{"formula": "orthorhombic Cs3AuGe4", "sg": "Pmmn, no. 59", "case": "mobile holes (h⁺)", "xc": "r2SCAN with spin–orbit coupling", "remark": "The undoped crystal's own electrons and holes change the coefficient by 10 μV/K or more up to 10¹⁸ per cm³ at 900 K, and the second set's often at heavier doping and lower temperature too. Those values hang on the gap, and on giving electrons and holes the same relaxation time. r2SCAN usually makes a gap too narrow. HSE06 gives these bands a gap of 1.24 eV", "highest power factor over relaxation time (300 K) [×10¹⁰ W/(m K² s)]": 24, "highest power factor over relaxation time (600 K) [×10¹⁰ W/(m K² s)]": 59, "highest power factor over relaxation time (900 K) [×10¹⁰ W/(m K² s)]": 90}